First-principles data

r²SCAN+rVV10 gives the (131) surface of BiPb2AsTe2 (space group #15) a surface energy of 0.38 J/m².

r²SCAN gives the (311) surface of Zr2Ca3O7 (space group #63) a surface energy of 1.27 J/m².

r²SCAN gives the (111) surface of Ni3Fe5 (space group #123) a surface energy of 2.52 J/m².

PBEsol gives the (0001) surface of Sb3Te2 (space group P-3m1) a surface energy of 0.17 J/m².

r²SCAN gives the (110) surface of TiCa16Ge15O48 (space group #2) a surface energy of 1.37 J/m².

r²SCAN predicts that the (001) surface of Rh2ZrSi2 (space group #139) has a surface energy of 1.94 J/m².

r²SCAN gives the (041) surface of Mo5W7 (space group #65) a surface energy of 3.60 J/m².

r²SCAN+rVV10 predicts that the (010) surface of scandium digermanide (space group #63) has a surface energy of 1.48 J/m².